Calculated properties

We ran r²SCAN+rVV10 on the ligand transfer O* + NbF5 → O-NbF4* + F*, which hands F to a top Cu atom (originally bonded to 1 O) on clean (111) surface of Cu2O (1.24 nm² cell) and found that its r(F-Cu) at the TS, bond formed is 1.79 angstrom, its r(Nb-O) at the TS, bond formed is 1.80 angstrom, its interatomic Nb-F distance in the activated complex (bond cleaved by the reaction) is 2.93 angstrom and its lower bound on the imaginary-mode wavenumber of the transition state is 33 cm⁻¹.